formula; symmetry; functional; result
BaSiN₂; Cmce; r2SCAN; "electrons per atom (filled shells, Ba 5p) 5.9; band centre from the valence band top (filled shells, Ba 5p) -12.15 eV; electrons per atom (filled shells, Si 3p) 1.1; band centre from the valence band top (filled shells, Si 3p) -4.28 eV; electrons per atom (filled shells, N 2p) 4.6; band centre from the valence band top (filled shells, N 2p) -2.50 eV"
Ca₂NiPoO₆; P2₁/c; r2SCAN+U; "electrons per atom (filled shells, Ni 3d) 8.2; band centre from the valence band top (filled shells, Ni 3d) -2.63 eV; electrons per atom (filled shells, Po 6p) 1.3; band centre from the valence band top (filled shells, Po 6p) -5.02 eV; electrons per atom (filled shells, O 2p) 5.1; band centre from the valence band top (filled shells, O 2p) -2.22 eV"
Nb6Mn5Fe; Immm; r2SCAN; "electrons per atom (filled shells, Nb 4d) 4.3; band centre from the Fermi level (filled shells, Nb 4d) -2.76 eV; electrons per atom (filled shells, Mn 3d) 5.9; band centre from the Fermi level (filled shells, Mn 3d) -1.90 eV; electrons per atom (filled shells, Fe 3d) 6.8; band centre from the Fermi level (filled shells, Fe 3d) -2.16 eV"
Sc₂Rh₅SnSi₂; P4/mbm; r2SCAN; "electrons per atom (filled shells, Sc 3d) 1.7; band centre from the Fermi level (filled shells, Sc 3d) -2.86 eV; electrons per atom (filled shells, Rh 4d) 8.4; band centre from the Fermi level (filled shells, Rh 4d) -3.27 eV; electrons per atom (filled shells, Sn 5s) 1.3; band centre from the Fermi level (filled shells, Sn 5s) -8.54 eV"
CoFeSb₄O₁₂; Cmmm; r2SCAN+U; "electrons per atom (filled shells, Co 3d) 7.2; band centre from the valence band top (filled shells, Co 3d) -3.27 eV; electrons per atom (filled shells, Fe 3d) 6.1; band centre from the valence band top (filled shells, Fe 3d) -3.11 eV; electrons per atom (filled shells, Sb 5s) 0.7; band centre from the valence band top (filled shells, Sb 5s) -10.17 eV"
K₃Cm(PO₄)₂; P2₁/m; r2SCAN; "electrons per atom (filled shells, P 3p) 1.1; band centre from the valence band top (filled shells, P 3p) -5.03 eV; electrons per atom (filled shells, O 2p) 5.0; band centre from the valence band top (filled shells, O 2p) -2.69 eV"
CaAl₂Br₈; C2/c; r2SCAN+rVV10; "electrons per atom (filled shells, Al 3p) 1.6; electrons per atom (filled shells, Br 4p) 5.4; band centre from the valence band top (filled shells, Br 4p) -1.46 eV"
Ca3YSc3Te8; R-3m; r2SCAN+rVV10; "electrons per atom (filled shells, Y 4d) 2.0; electrons per atom (filled shells, Sc 3d) 1.8; band centre from the Fermi level (filled shells, Sc 3d) -3.04 eV; electrons per atom (filled shells, Te 5s) 1.8; band centre from the Fermi level (filled shells, Te 5s) -12.12 eV; electrons per atom (filled shells, Te 5p) 4.9"
Ba₂AuGa; R3m; r2SCAN+rVV10; "electrons per atom (filled shells, Ba 5p) 6.0; band centre from the Fermi level (filled shells, Ba 5p) -14.31 eV; electrons per atom (filled shells, Au 5d) 9.7; band centre from the Fermi level (filled shells, Au 5d) -4.89 eV; electrons per atom (filled shells, Ga 4s) 1.6; band centre from the Fermi level (filled shells, Ga 4s) -6.01 eV"
BaPd₄Bi₁₂; Im3̄; r2SCAN+rVV10; "electrons per atom (filled shells, Ba 5p) 6.0; band centre from the Fermi level (filled shells, Ba 5p) -14.45 eV; electrons per atom (filled shells, Pd 4d) 9.3; band centre from the Fermi level (filled shells, Pd 4d) -3.48 eV; electrons per atom (filled shells, Bi 6s) 1.9; band centre from the Fermi level (filled shells, Bi 6s) -11.03 eV"
Ba₄RhAuZn₂; P6̄m2; r2SCAN+rVV10; "electrons per atom (filled shells, Ba 5p) 6.0; band centre from the Fermi level (filled shells, Ba 5p) -14.31 eV; electrons per atom (filled shells, Rh 4d) 9.0; band centre from the Fermi level (filled shells, Rh 4d) -1.86 eV; electrons per atom (filled shells, Au 5d) 9.8; band centre from the Fermi level (filled shells, Au 5d) -4.98 eV"
K₃Pb₂PaS₆; C2/m; r2SCAN+rVV10; "electrons per atom (filled shells, K 3p) 6.0; band centre from the valence band top (filled shells, K 3p) -13.13 eV; electrons per atom (filled shells, Pb 6s) 1.9; band centre from the valence band top (filled shells, Pb 6s) -6.30 eV; electrons per atom (filled shells, Pb 6p) 1.5; electrons per atom (filled shells, Pa 6d) 2.7"
La₃CO₂; P3̄m1; r2SCAN; "electrons per atom (filled shells, La 5d) 1.7; band centre from the Fermi level (filled shells, La 5d) -2.77 eV; electrons per atom (filled shells, La 4f) 0.2; band centre from the Fermi level (filled shells, La 4f) -2.87 eV; electrons per atom (filled shells, C 2p) 3.1; band centre from the Fermi level (filled shells, C 2p) -1.31 eV"
KMgPuCl₆; P3̄1c; r2SCAN+U; "electrons per atom (filled shells, K 3p) 6.0; band centre from the valence band top (filled shells, K 3p) -12.69 eV; electrons per atom (filled shells, Pu 6d) 1.7; electrons per atom (filled shells, Pu 5f) 5.2; band centre from the valence band top (filled shells, Pu 5f) -0.56 eV; electrons per atom (filled shells, Cl 3p) 5.6"
Ti₄CrZn₃; P4/mmm; r2SCAN; "electrons per atom (filled shells, Ti 3d) 3.1; band centre from the Fermi level (filled shells, Ti 3d) -1.46 eV; electrons per atom (filled shells, Cr 3d) 5.2; band centre from the Fermi level (filled shells, Cr 3d) -1.57 eV; electrons per atom (filled shells, Zn 3d) 9.9; band centre from the Fermi level (filled shells, Zn 3d) -7.24 eV"
InHfTaO₆; P3̄1c; r2SCAN; "electrons per atom (filled shells, Ta 5d) 2.3; band centre from the valence band top (filled shells, Ta 5d) -3.50 eV; electrons per atom (filled shells, O 2p) 4.9; band centre from the valence band top (filled shells, O 2p) -2.14 eV"
C₈H₁₈Cl₂Cu₂S₂; P2₁/c; r2SCAN+rVV10; "electrons per atom (filled shells, Cu 3d) 9.8; band centre from the valence band top (filled shells, Cu 3d) -1.16 eV; electrons per atom (filled shells, C 2p) 3.3; electrons per atom (filled shells, H 1s) 0.7; band centre from the valence band top (filled shells, H 1s) -6.10 eV; electrons per atom (filled shells, S 3p) 4.1"
Y3SbO3; C2/m; r2SCAN; "electrons per atom (filled shells, O 2p) 4.9; band centre from the valence band top (filled shells, O 2p) -5.52 eV"
C5H4ClNO2; P21/c; r2SCAN+rVV10; "electrons per atom (filled shells, N 2p) 3.4; band centre from the valence band top (filled shells, N 2p) -6.91 eV; electrons per atom (filled shells, Cl 3p) 5.0; band centre from the valence band top (filled shells, Cl 3p) -4.31 eV"
BiMnCr2O8; Cmmm; r2SCAN+U; "electrons per atom (filled shells, Bi 6s) 1.0; band centre from the Fermi level (filled shells, Bi 6s) -9.88 eV; electrons per atom (filled shells, Bi 6p) 1.0; band centre from the Fermi level (filled shells, Bi 6p) -5.35 eV; electrons per atom (filled shells, Mn 3d) 4.8; band centre from the Fermi level (filled shells, Mn 3d) -4.74 eV"
HfTiRh₄Zn₂; P4/mmm; r2SCAN; "electrons per atom (filled shells, Hf 5d) 3.0; band centre from the Fermi level (filled shells, Hf 5d) -3.43 eV; electrons per atom (filled shells, Ti 3d) 2.7; band centre from the Fermi level (filled shells, Ti 3d) -2.85 eV; electrons per atom (filled shells, Rh 4d) 8.5; band centre from the Fermi level (filled shells, Rh 4d) -3.09 eV"
LiSrGaP₂; C2/m; r2SCAN; "electrons per atom (filled shells, Ga 4s) 1.0; band centre from the valence band top (filled shells, Ga 4s) -7.32 eV; electrons per atom (filled shells, Ga 4p) 2.0; electrons per atom (filled shells, P 3p) 4.4; band centre from the valence band top (filled shells, P 3p) -2.16 eV"
SrMgCr(PO₄)₂; P1̄; r2SCAN+U; "electrons per atom (filled shells, Cr 3d) 4.4; band centre from the valence band top (filled shells, Cr 3d) -1.78 eV; electrons per atom (filled shells, P 3p) 1.0; band centre from the valence band top (filled shells, P 3p) -7.67 eV; electrons per atom (filled shells, O 2p) 5.1; band centre from the valence band top (filled shells, O 2p) -5.39 eV"
YTiIrO6; C2/c; r2SCAN; "electrons per atom (filled shells, O 2p) 4.9; band centre from the valence band top (filled shells, O 2p) -3.67 eV"